{"formula": "hexagonal Ti2GaC(0001) with a rock-salt GdSb(100) overlayer", "xc": "r2SCAN+rVV10", "work of separation [J/m2]": 2.52, "shortest film–substrate distance [Å]": 2.75, "contact potential difference (CPD) [eV]": -0.73}
{"formula": "ZnS(001)/W2B interface", "xc": "r2SCAN", "interface energy E_int [J/m2]": 2.04}
{"formula": "V(110)/rhombohedral trifluoride-type AlF3(11−20)", "xc": "r2SCAN+rVV10", "remark": "this method failed a lab check: a work of adhesion's change between two substrates", "work of separation [J/m2]": 0.98, "work of adhesion (capped at twice the metal surface energy) [J/m2]": 0.98, "contact angle θ [°]": 132}
{"formula": "α-B6O(01-12)/orthorhombic InGaN2(010) [wurtzite (10-10)] heterointerface", "xc": "r2SCAN+rVV10 with HSE06 band edges", "valence band offset ΔEv (positive if lower in the substrate) [eV]": 0.13, "conduction band offset ΔEc (positive if lower in the substrate) [eV]": 1.34}
{"formula": "AlSb(110)/Ta5Si3 interface", "xc": "r2SCAN with HSE06 band edges", "remark": "this method failed its lab check", "Ec − EF at the interface [eV]": 0.96, "EF − Ev at the interface [eV]": 0.61}
{"formula": "Al3Sc(111) on Mo2B(101) (CuAl2 structure)", "xc": "r2SCAN+rVV10", "remark": "this method failed its lab check", "work of separation [J/m2]": 3.75, "work of adhesion (capped at twice the metal surface energy) [J/m2]": 3.00, "contact angle θ [°]": 0}
{"formula": "fcc Pd(111) with a tetragonal TaO2(100) overlayer", "xc": "r2SCAN+rVV10", "work of separation [J/m2]": 2.06, "shortest film–substrate distance [Å]": 2.45, "contact potential difference (CPD) [eV]": -0.47}
{"formula": "orthorhombic AlGaN2(010) [wurtzite (10-10)] with a tetragonal Ba2OTe(001) overlayer", "xc": "r2SCAN+rVV10", "work of separation [J/m2]": 1.15, "shortest film–substrate distance [Å]": 2.68, "interfacial dipole [eV]": -1.83}